First-principles data

| Formula | Space group | Functional | Remark | Result |
|---|---|---|---|---|
| Hf2Pd2Au | Cmcm | DFT-r2SCAN | - | L* (CIELAB colour) 69; CIE 1976 a* coordinate 0.00; b* 3; CIELAB chroma C* 3 |
| CoSiTa | P2₁/m | DFT-r2SCAN | - | interband ε2 at 0.5 eV 37; interband ε2 at 0.75 eV 29; interband ε2 at 1 eV 29; interband ε2 at 1.25 eV 31; interband ε2 at 1.5 eV 33; interband ε2 at 2 eV 26 |
| Cu2MoO5 | C2/m | DFT-HSE06 | - | calculated Eg^dir 3.17 eV |
| GaInMnS₄ | R3m | r2SCAN+rVV10 | - | average Bader volume of Mn 13.4 Å^3; average Bader volume of In 14.9 Å^3; average Bader volume of Ga 13.2 Å^3; average Bader volume of S 27.4 Å^3 |
| La₃S₈Tl₃Zr | R3̄m | r2SCAN+rVV10 | - | 4d orbital population per Zr atom (occupied states) 2.5; 3p orbital population per S atom (occupied states) 4.7; mean energy of the filled sulfur 3p states measured from the valence band edge -2.18 eV |
| FeGe₂Ni₉ | P4/mmm | DFT-r2SCAN | - | heat of formation -0.2 eV/atom |
| ordered Cs₀.₅K₀.₅CaSb | P4mm | r2SCAN+rVV10 | - | V/N 41 Å³ per atom |
| As₂K₂Rb₂Zn | R3̄m | r2SCAN+rVV10 | - | electron effective mass in the ab plane 0.28 m_0; c-axis electron effective mass 0.24 m_0 |
| Hf₄Ir₃V | I4/mmm | DFT-r2SCAN | - | calculated fundamental gap including spin–orbit effects 0.00 eV |
| CaF₆LaNa | P3 | DFT-r2SCAN | - | shear modulus 39.8 GPa; tensile modulus 102 GPa; Poisson ratio (ν) 0.28; volumetric mass density 4.40 g/cm^3; bulk modulus −V(∂P/∂V) 78.3 GPa; universal anisotropic index 0.06 |
| lanthanum borate | Cmcm | DFT-r2SCAN | - | 5d orbital population per La atom (occupied states) 1.1; mean energy of the filled lanthanum 5d states measured from the valence band edge -2.40 eV; 4f orbital population per La atom (occupied states) 0.2; mean energy of the filled lanthanum 4f states measured from the valence band edge -1.40 eV; 2p orbital population per B atom (occupied states) 1.0; mean energy of the filled boron 2p states measured from the valence band edge -4.87 eV |
| O₈OsP₂Tl | P3̄ | r2SCAN shifted to the HSE06 gap | - | long-wavelength index of refraction 1.99; electronic dielectric constant 3.97; RI at 589 nm 2.15; long-wavelength birefringence 0.037; birefringence value (Δn) at λ = 589 nm 0.133; E_onset (direct absorption, α = 1/μm) 2.33 eV |
| La2Ru3RhSi4 | P-4m2 | DFT-r2SCAN | metallic, and in good metals electrons carry most of the heat | electronic thermal conductivity κe at 300 K estimated using the Wiedemann-Franz law 32 W/(m K); bulk-to-shear modulus ratio 1.53; P-wave velocity VP 5.66 km/s; shear sound velocity 3.35 km/s; mean sound speed 3.71 km/s; Debye characteristic temperature 423 K; theoretical minimum κL 1.0 W/(m K) |
| CaZn₃Zr₂ | P4/mmm | DFT-r2SCAN | - | σ_abs/V for a small spherical nanoparticle in water at λ = 400–700 nm 16 μm²/μm³; σ_abs/V for a small spherical nanoparticle in water at λ = 700–1350 nm 5.0 μm²/μm³ |
| OPdScY₂ | P4/mmm | DFT-r2SCAN | - | average Bader volume of Y 16.6 Å^3; average Bader volume of Sc 13.4 Å^3; average Bader volume of Pd 37.5 Å^3; average Bader volume of O 12.1 Å^3 |
| GaGeMg₂ | Amm2 | DFT-r2SCAN | - | average Bader volume of Mg 7.0 Å^3; average Bader volume of Ga 30.8 Å^3; average Bader volume of Ge 34.1 Å^3 |
| Co₂Si₃ | P4̄c2 | DFT-r2SCAN | - | magnetization 0.19 T; spin polarization at EF -19 % |
| Ca₂Cl₆Mn | Pnnm | r2SCAN+U+rVV10 | - | hole effective density of states (Nv) at 300 K 6.7e+20 cm⁻³; energy separation to the next valence band of the same spin 0.00 eV; ΔE to VB top of opposite spin 0.88 eV |
| Pd8InBi2 | Immm | DFT-r2SCAN | - | V/N 18 Å³ per atom |
| Ga₆SnZn | P1̄ | DFT-r2SCAN | - | stiffness matrix element C44 15.1 GPa; stiffness matrix element C55 36.3 GPa; stiffness matrix element C66 22.9 GPa; stiffness matrix element C14 -5.2 GPa; stiffness matrix element C15 -2.0 GPa; stiffness matrix element C16 -10.5 GPa |
| CuPd₅Zn₂ | Pbam | DFT-r2SCAN | - | DOS at the Fermi level 0.40 per eV per atom |
| NSbTi₃ | C2/m | DFT-r2SCAN | - | mean Bader charge on titanium atoms 1.06 e; mean Bader charge on antimony atoms -1.24 e; mean Bader charge on nitrogen atoms -1.95 e |
| Bi₂Mg₆NP | Fm3̄m | DFT-r2SCAN | - | minimum Mg–N interatomic distance 2.13 angstrom; minimum Mg–P interatomic distance 2.50 angstrom; minimum Mg–Bi interatomic distance 3.28 angstrom |
| Ga₁₂Hf | Im3̄ | DFT-r2SCAN | - | 5d orbital population per Hf atom (occupied states) 3.4; hafnium 5d band centre (filled states only, Fermi level at zero) -2.51 eV; 4s orbital population per Ga atom (occupied states) 1.1; gallium 4s band centre (filled states only, Fermi level at zero) -5.62 eV; 4p orbital population per Ga atom (occupied states) 1.9; gallium 4p band centre (filled states only, Fermi level at zero) -3.97 eV |